Calculated properties

PdRh3Zr4 (space group Pm) was studied in r2SCAN meta-GGA, where its enthalpy of formation equals -0.82 eV/atom.
Within r2SCAN meta-GGA, PaLi2S3 (space group C2/m) is found to have an enthalpy of formation of -1.73 eV/atom.
Nb5Pt3O (space group P63/mcm) was studied in r2SCAN meta-GGA, where its enthalpy of formation equals -0.96 eV/atom.
Zn3AsIBr2 (space group Pm) was studied in r2SCAN+rVV10, where its enthalpy of formation equals -0.65 eV/atom.